With GGA-PBEsol, we obtain for ZB GaN containing 25% zinc and 25% hafnium (cation basis) (stress-free, one quasi-random Ga24Zn12Hf12N48 cell) (remark: not checked against measurements) a ΔE relative to wurtzite of 25.0 meV per formula unit.

With HSE06 on r2SCAN+rVV10 geometries, we obtain for rock-salt Al0.75Sc0.25N with 18.8% Si substitution and 6.25% compensating cation vacancies (both per cation site) (stress-free, one quasi-random Al24Sc12Si9N48 cell) (remark: the same calculation in r2SCAN+rVV10 missed its lab check) a ΔE relative to wurtzite of 219.2 meV per formula unit.

With DFT-LDA, we obtain for layered hexagonal GaN co-doped with 16.7 cat% Be and 16.7 cat% Sn, held flat (stress-free, one quasi-random Ga32Be8Sn8N48 cell) (remark: not checked against measurements) a ΔE relative to wurtzite of 397.5 meV per formula unit.

Calculations on NaCl-type AlN with 12.5% Mg and 12.5% Ti substitution on the cation sublattice (stress-free, one quasi-random Al36Mg6Ti6N48 cell) with r²SCAN (remark: the same calculation in r2SCAN+rVV10 missed its lab check) yield a ΔE relative to wurtzite of 176.5 meV per formula unit.

With HSE06 on r2SCAN+rVV10 geometries, we obtain for rock-salt Al0.75Sc0.25N with 18.8% Hf substitution and 6.25% compensating cation vacancies (both per cation site) (stress-free, one quasi-random Al24Sc12Hf9N48 cell) (remark: the same calculation in r2SCAN+rVV10 missed its lab check) a ΔE relative to wurtzite of 11.8 meV per formula unit.

With r2SCAN+rVV10, we obtain for layered hexagonal GaN co-doped with 12.5 cat% Mg and 12.5 cat% Zr, held flat (stress-free, one quasi-random Ga36Mg6Zr6N48 cell) (remark: not checked against measurements) a ΔE relative to wurtzite of 274.4 meV per formula unit.

Calculations on zinc blende Al0.83Sc0.17N with La on 2.08% of the cation sites (stress-free, one quasi-random Al39Sc8LaN48 cell) with HSE06 on r2SCAN+rVV10 geometries (remark: not checked against measurements) yield a ΔE relative to wurtzite of 78.8 meV per formula unit.

With r²SCAN, we obtain for layered hexagonal (held flat) AlN with Be on 16.7% of the cation sites and Hf on 16.7% of the cation sites (stress-free, one quasi-random Al32Be8Hf8N48 cell) (remark: not checked against measurements) a ΔE relative to wurtzite of 169.6 meV per formula unit.

Calculations on ZB GaN containing 4.17% calcium and 2.08% tantalum (cation basis) (stress-free, one quasi-random Ga45Ca2TaN48 cell) with HSE06 on r2SCAN+rVV10 geometries (remark: not checked against measurements) yield a ΔE relative to wurtzite of 36.0 meV per formula unit.

Calculations on NaCl-type AlN with In substituting 16.7% of the cations (stress-free, one quasi-random Al40In8N48 cell) with HSE06 on r2SCAN+rVV10 geometries (remark: the same calculation in r2SCAN+rVV10 missed its lab check) yield a ΔE relative to wurtzite of 431.1 meV per formula unit.

With r²SCAN, we obtain for zinc blende Al0.75Sc0.25N with Ga on 25% of the cation sites (stress-free, one quasi-random Al24Sc12Ga12N48 cell) (remark: not checked against measurements) a ΔE relative to wurtzite of 83.6 meV per formula unit.

Calculations on NaCl-type GaN with Lu substituting 50% of the cations (stress-free, one quasi-random Ga24Lu24N48 cell) with HSE06 on r2SCAN+rVV10 geometries (remark: the same calculation in r2SCAN+rVV10 missed its lab check) yield a ΔE relative to wurtzite of 286.6 meV per formula unit.

With HSE06 on r2SCAN+rVV10 geometries, we obtain for layered hexagonal GaN co-doped with 12.5 cat% Ca and 12.5 cat% Zr, held flat (stress-free, one quasi-random Ga36Ca6Zr6N48 cell) (remark: not checked against measurements) a ΔE relative to wurtzite of 283.9 meV per formula unit.

Calculations on planar-constrained hexagonal h-ZnO with 16.7% of the cations replaced by Be (stress-free, one quasi-random Zn40Be8O48 cell) with GGA-PBEsol (remark: not checked against measurements) yield a ΔE relative to wurtzite of 175.1 meV per formula unit.

Calculations on rock salt Zn0.67Mg0.33O with uncompensated vacancies on 6.25% of the O sites (stress-free, one quasi-random Zn32Mg16O45 cell) with r²SCAN (remark: the same calculation in r2SCAN+rVV10 missed its lab check) yield a ΔE relative to wurtzite of 96.0 meV per formula unit.

With HSE06 on r2SCAN+rVV10 geometries, we obtain for layered hexagonal (held flat) Al0.67Sc0.33N with Ca on 4.17% of the cation sites and O on 4.17% of the anion sites (stress-free, one quasi-random Al30Sc16Ca2N46O2 cell) (remark: not checked against measurements) a ΔE relative to wurtzite of 87.1 meV per formula unit.